DFT results

r2SCAN predicts that BBaCuLaO5 (#100) has a Cu 3d orbital occupancy per atom of 9.3, a band center ε_3d − E_VBM of occupied Cu states of -2.38 eV, a B 2p orbital occupancy per atom of 1.0, a band center ε_2p − E_VBM of occupied B states of -4.99 eV, an O 2p orbital occupancy per atom of 5.0 and a band center ε_2p − E_VBM of occupied O states of -3.09 eV.